First-principles data

At the r2SCAN meta-GGA level, a Ga atom (neighbours O at 1.81, 1.93, 1.99 and 2.32 Å; H at 1.68 Å; nearest metal Zn at 3.10 Å; 1.68 Å from the defect) at an O vacancy holding one H (charge 0; as H on metal; the missing O was bonded to 3 Ga; nearest metals Ga at 1.7 Å, Ga at 1.9 Å, Ga at 2.2 Å, Ga at 3.0 Å and Zn at 3.4 Å) in amorphous phase of InGaZnO4 (3 K/ps quench) (remark: not checked against measurements; a learned potential made the glass; this method's Ga and In couplings were 30 to 70% too small in two measured radicals; the isotropic part lacks core polarization; this form is never the stable one in HSE06) shows an isotropic hyperfine parameter for ⁶⁹Ga of 470 MHz, a smallest-magnitude principal value of the ⁶⁹Ga hyperfine tensor of 441 MHz, a ⁶⁹Ga HFC tensor principal value of intermediate magnitude of 442 MHz and a largest-magnitude principal value of the ⁶⁹Ga hyperfine tensor of 526 MHz.
At the LAK on r2SCAN geometries level, a Ga atom (neighbours O at 1.87, 1.89 and 1.92 Å; H at 1.81 Å; nearest metal Ga at 2.62 Å; 1.58 Å from the defect) at an O vacancy holding one H (charge 0; as H on metal; the missing O was bonded to 2 Ga and 1 Zn; nearest metals Ga at 1.6 Å, Ga at 1.9 Å, Zn at 2.3 Å, Ga at 3.0 Å and Ga at 3.3 Å) in Ga-Zn-O in the amorphous phase (Ga:Zn at. ratio 5:1) (remark: not checked against measurements; a learned potential made the glass; the isotropic part lacks core polarization; this form is never the stable one in HSE06) shows an isotropic hyperfine parameter for ⁶⁹Ga of 506 MHz, a smallest-magnitude principal value of the ⁶⁹Ga hyperfine tensor of 460 MHz, a ⁶⁹Ga HFC tensor principal value of intermediate magnitude of 471 MHz and a largest-magnitude principal value of the ⁶⁹Ga hyperfine tensor of 585 MHz.
According to r2SCAN meta-GGA, a Ga atom (neighbours O at 1.81, 1.89 and 1.89 Å; H at 1.83 Å; nearest metal Ga at 2.54 Å; 1.55 Å from the defect) at an O vacancy holding one H (charge 0; as H on metal; the missing O was bonded to 3 Ga; nearest metals Ga at 1.6 Å, Ga at 2.0 Å, Ga at 2.1 Å, Zn at 3.2 Å and Zn at 3.3 Å) in Ga-Zn-O in the amorphous phase (Ga:Zn at. ratio 1:1) (remark: not checked against measurements; a learned potential made the glass; it may ionize in a larger cell; this method's Ga and In couplings were 30 to 70% too small in two measured radicals; the isotropic part lacks core polarization; this form is never the stable one in HSE06) has an isotropic hyperfine parameter for ⁶⁹Ga of 827 MHz, a smallest-magnitude principal value of the ⁶⁹Ga hyperfine tensor of 782 MHz, a ⁶⁹Ga HFC tensor principal value of intermediate magnitude of 790 MHz and a largest-magnitude principal value of the ⁶⁹Ga hyperfine tensor of 909 MHz.
At the HSE06 on r2SCAN geometries level, a Ga atom (neighbours O at 1.79, 1.83 and 1.89 Å; H at 1.66 Å; nearest metal Zn at 3.05 Å; 1.66 Å from the defect) at an O vacancy holding one H (charge 0; as H on metal; the missing O was bonded to 3 Ga; nearest metals Ga at 1.7 Å, Ga at 2.0 Å, Ga at 2.0 Å, Zn at 3.5 Å and Ga at 3.5 Å) in Ga-Zn-O in the amorphous phase (Ga:Zn at. ratio 2:1) (remark: not checked against measurements; a learned potential made the glass; this method's Ga and In couplings were 30 to 70% too small in two measured radicals; the isotropic part lacks core polarization; this form is never the stable one in HSE06) shows an isotropic hyperfine parameter for ⁶⁹Ga of 540 MHz, a smallest-magnitude principal value of the ⁶⁹Ga hyperfine tensor of 503 MHz, a ⁶⁹Ga HFC tensor principal value of intermediate magnitude of 508 MHz and a largest-magnitude principal value of the ⁶⁹Ga hyperfine tensor of 610 MHz.